MS-PBEl predicts that monoclinic LuSc3C2Cl4 [#6] (remark: doubtful: it includes the strain energy of another functional's geometry) has an energy of mixing from Lu2CCl2 and Sc2CCl2 in the R-3m structure of 3.951 meV/atom.